DFT results

Within r2SCAN with spin–orbit coupling, cesium lithium hafnium selenide (CsLiHfSe3) in P2_1/m, no. 11 is found to have a r2SCAN gap with SOC of 1.39 eV.

Within r2SCAN+U, zinc cobalt aluminum oxide (ZnCoAl4O8) in F-43m, no. 216 is found to have a maximum spin moment within an atomic sphere of 2.49 Bohr magnetons.